r2SCAN predicts that YZrB4 [P6/mmm] has a net magnetic moment of 0.00 μB per atom. HSE06 gives Sr6ScAl(BO3)6 [R-3] a calculated least direct gap of 6.92 eV and a calculated band gap with spin-orbit coupling of 6.89 eV. HSEsol gives Cs2Te3 [Pnma, No. 62] a formation energy of -0.85 eV per atom. HSE06 gives MgCd2S3 [Cmc21] a calculated band gap of 2.98 eV. r2SCAN gives TaIr2 [Cmcm] (remark: the magnetic order is undecided) a net magnetic moment of 0.06 μB per atom. r2SCAN+rVV10 gives B7H8O16Sm [P-1, No. 2] a bulk modulus of 41 GPa. r2SCAN gives AlPPt5 [P4/mmm, No. 123] a volume of 14.9 Å³ per atom. r2SCANh predicts that LaAgO2 [R-3m] has a calculated least direct gap of 4.15 eV, a calculated band gap with spin-orbit coupling of 3.99 eV, a density of 5.97 g/cm³ and an energy above competing phases of -1 meV/atom. r2SCAN predicts that Co5Ga2Mn [I4/mmm, No. 139] has a ratio of the second-greatest to the greatest of the three principal plasma energies of 0.96, a share of sunlight that a flat surface absorbs of 40 %, a transmittance of daylight through a film 10 nm thick of 26 %, a plasmonic quality −ε1/ε2 at 633 nm of 0.14, a reflectance at 633 nm of 56 % and a contrast of the reflectance between polarisations at 633 nm of 6 points. r2SCAN+DMFT at 600 K, paramagnetic, with an assumed rate for phonons gives Ca4O19Ru6 [I23, No. 197] (double counting: following, bands: r2scan, kelvin: 600) a resistivity at 600 K by DMFT of 447 μΩ cm. HSE06+D3 predicts that Br2PdTe [P-1, No. 2] has a formation energy of -0.41 eV per atom. PBEsol predicts that Pt2RhGe [Fmmm] has a phonon-limited resistivity at 300 K along the best direction of 44.74 μΩ cm, a ratio of the highest to the lowest resistivity by direction of 1.50, a phonon-limited resistivity at 77 K by Ziman's formula of 9.64 μΩ cm, a rise of the phonon-limited resistivity with temperature at 300 K of 0.353 % per K, a Drude lifetime of the electrons at 300 K of 9.5 fs and a plasma energy in PBEsol of 3.11 eV. PBE0 gives VOF2 [I4cm] a net magnetic moment of 0.00 μB per atom. a fit to the RPA's screening (on r2SCAN's bands) gives Ca3Al2O6 (C3A) [I4/mmm, No. 139] an inverse range of the screening of 1.46 Å⁻¹. HSE06 gives Al5S21Y9 [R3, No. 146] a volume of 20.9 Å³ per atom. r2SCAN gives Mn2Ni [Pnma, No. 62] a net magnetic moment of 0.00 μB per atom.